DFT results

* pristine Ir(111), surface Ir atom (bonded to H and 9 Ir; 0.1 Å above the adsorbate-free surface's top heavy atom) beside adsorbed atomic H, coverage 0.98 per nm²: r²SCAN+rVV10 bonded Ir–H distance 1.59 Å, smallest bonded Ir–Ir distance 2.72 Å, largest bond length d(Ir–Ir) 2.73 Å